formula; symmetry; system; functional; remark; result
ZrCdTlF7; Cmcm, No. 63; -; HSE; -; "calculated widest gap near the Fermi level 6.398 eV; calculated gap between filled and empty levels 6.398 eV"
IrNi; R-3m; Pt substituting for Ni, 1 in 16; GGA-PBEsol; -; density of states within about 0.4 eV of the Fermi level 1.527 states/eV per atom
Al5GaP5As; Pm, No. 6; Sn_P defect (site 3 of 5), 1-in-10 replacement; HSE; -; "calculated widest gap near the Fermi level 0.459 eV; calculated gap between filled and empty levels 0.000 eV"
SrCaSi; F-43m; (110) surface, 10.4 Å film; HSE12s; -; calculated smallest direct gap 0.848 eV
Ti4HfSe8Te2; P-3m1, No. 164; Te_i^× defect, pure-element reservoirs, 45-atom supercell; PET-MAD-S 1.6 (machine-learned potential); doubtful: it includes the strain energy of another functional's geometry; formation energy 2.56 eV
AlGaBa; P4/nmm, No. 129; (100) face, slab thickness = 4.4 Å; GGA-PBEsol; -; surface energy 0.77 J/m²
SnZr3; -; (001) film, roughly 10 Å in thickness, outermost Sn sites occupied by Pb; GGA-PBEsol; -; work function 4.14 eV
IrTa8; I4/mmm, No. 139; V_Ta^× defect (8-fold site), supercell of 27 atoms; GGA-PBEsol; -; density of states within about 0.4 eV of the Fermi level 0.890 states/eV per atom
KAuI4 (potassium tetraiodoaurate); P21/c, No. 14; -; GGA-PBEsol; -; calculated band gap 0.18 eV
Al2GaP3; P3m1, No. 156; V_P^× defect (next to 3 Al and 1 Ga), supercell of 24 atoms; HSE06+D3(BJ); doubtful: the k-mesh, or the interpolation on it, may be too coarse; "calculated widest gap near the Fermi level 1.016 eV; net spin moment of the cell 0.500 μB; largest spin moment on one atom 0.038 μB"
Au2InSb; Cm, No. 8; -; r²SCAN; -; volume 23.2 Å³ per atom
CoO8Cl2; R-3, No. 148; sheet, 2 ML; r²SCAN+rVV10; -; electron affinity 5.83 eV